| Compound | Space group | System | Functional | Remark | Work function Φ [eV] |
|---|---|---|---|---|---|
| Sc2AuGa3 | P3m1 | (11-20) surface, 8.6 Å film | AM05 | - | 4.0 |
| Bi2AsTe | R-3m | (10-10) surface, 5.2 Å film | LDA | - | 4.1 |
| PdIn (0 0 1) surface | P2_13, No. 198 | thickness t = 5.2 Å | PBEsol | - | 4.5 |
| Ga4Te2SeS | - | neutral Ga vacancy (site 6 of 8) in a sheet, 32-atom cell | HSE06 | doubtful | 5.4 |
| Au2Ga5 | - | thin film exposing the (001) face, approximately 10 Å thick, indexed in the ordered unit cell, with Hg on the outermost Au sites | PBEsol | - | 4.2 |
| LaNb2O6 (1 1 0) surface | C2/m, No. 12 | thickness t = 11.0 Å | HSE06 | - | 3.0 |
| Hf2Zr7 (10-10) surface | P-62m, No. 189 | thickness t = 14.9 Å | PBEsol | - | 4.3 |
| PtPd2Cu (0 0 1) surface | Cmcm, No. 63 | thickness t = 9.6 Å | r2SCAN+D3(BJ) | - | 5.2 |
| SrPdSb (11-20) surface | P6_3/mmc, No. 194 | thickness t = 11.2 Å | LDA | - | 4.2 |
| La2CoAg (1 1 0) surface | P2_1/m, No. 11 | thickness t = 10.3 Å | r2SCAN+rVV10 | - | 2.9 |
| BaMg2Ge2 (1 0 0) surface | I4/mmm, No. 139 | thickness t = 4.6 Å | PBEsol | - | 2.8 |
| HfTi2C2N | I4mm | (110) surface, 6.6 Å film | optB88-vdW | - | 3.9 |
| Zr2VTe6 | C2/m, No. 12 | 2D sheet, 2 ML | LDA | - | 5.3 |
| RhPt2Zn (10-10) surface | R-3m, No. 166 | thickness t = 7.9 Å | PBEsol | - | 5.1 |
| TiSnSSe3 | Pm, No. 6 | 2D sheet, 2 ML | rev-vdW-DF2 | doubtful | 5.9 |
| Sc2RhPd (1 1 0) surface | P4/mmm, No. 123 | thickness t = 9.0 Å | vdW-DF-cx | - | 3.4 |